With LDA+SOC, we obtain for MgSc2GeO6 (#164) (remark: without LO-TO splitting) a highest Γ-point phonon frequency of 809 cm⁻¹.

With r2SCAN, we obtain for NbRuSi (#187) (remark: without LO-TO splitting) a highest Γ-point phonon frequency of 365 cm⁻¹.

Calculations on γ′-tetracobalt nitride (+2.4% (001) biaxial strain) with PBEsol (remark: without LO-TO splitting) yield a highest Γ-point phonon frequency of 737 cm⁻¹.

With PBEsol, we obtain for MnIr2 (#65) (uniaxially strained by +3.6% along [010]) (remark: without LO-TO splitting) a highest Γ-point phonon frequency of 249 cm⁻¹.

Calculations on In4Al2NSb5 (#6) with PBEsol (remark: without LO-TO splitting) yield a highest Γ-point phonon frequency of 477 cm⁻¹.

Calculations on VHfTaC3 (#164) with PET-OMAD-S (machine-learned potential) (remark: without LO-TO splitting) yield a highest Γ-point phonon frequency of 704 cm⁻¹.

With PBEsol, we obtain for LiNi7 (#225) (remark: without LO-TO splitting) a highest Γ-point phonon frequency of 492 cm⁻¹.

Calculations on strontium zinc oxide (#62) (at p = 8 GPa) with r2SCAN (remark: without LO-TO splitting) yield a highest Γ-point phonon frequency of 671 cm⁻¹.

Calculations on lead monoxide (#194) (same cell size and shape as BaO) with LDA (remark: without LO-TO splitting) yield a highest Γ-point phonon frequency of 303 cm⁻¹.

Calculations on HgZnCdSe3 (#9) (uniaxially strained by -1% along [010]) with PBEsol (remark: without LO-TO splitting) yield a highest Γ-point phonon frequency of 212 cm⁻¹.

Calculations on CaRh2GeP (I4mm) with PET-OMAD-S (machine-learned potential) (remark: without LO-TO splitting) yield a highest Γ-point phonon frequency of 366 cm⁻¹.

Calculations on SnMoS4 (#8) (+3% (100) biaxial strain) with r2SCAN+rVV10 (remark: doubtful: this method may have relaxed the cell to another structure than the given one; without LO-TO splitting) yield a highest Γ-point phonon frequency of 378 cm⁻¹.

Calculations on NiPdAgIn (#47) with r2SCAN (remark: without LO-TO splitting) yield a highest Γ-point phonon frequency of 205 cm⁻¹.

Calculations on Sr4SnTe5 (R-3m) with MACE-MPA-0 (machine-learned potential) (remark: without LO-TO splitting) yield a highest Γ-point phonon frequency of 149 cm⁻¹.

Calculations on Sn3Pb5O12 (#1) (+1% (001) biaxial strain) with r2SCAN (remark: without LO-TO splitting) yield a highest Γ-point phonon frequency of 618 cm⁻¹.

Calculations on ordered NiGa0.25Al0.75 (#123) with PBEsol (remark: without LO-TO splitting) yield a highest Γ-point phonon frequency of 367 cm⁻¹.